First-principles data

| Compound | Space group | System | Theory | −eΔφ across the fault, going toward the cation face (φ = electrostatic potential) [eV] |
|---|---|---|---|---|
| AlN | P63mc | I3 (T2) stacking fault on (0001) | HSE06 on r2SCAN geometries | -0.575 |
| GaP (gallium phosphide) | #216 | four-layer hexagonal inclusion on (111), for the two interfaces together | LDA on r2SCAN geometries | -0.034 |
| SiC (silicon carbide) | #216 | (111) extrinsic stacking fault | PBEsol on r2SCAN geometries | 0.243 |
| ZnS | P63mc | I2 stacking fault on (0001) | LDA on r2SCAN geometries | -0.008 |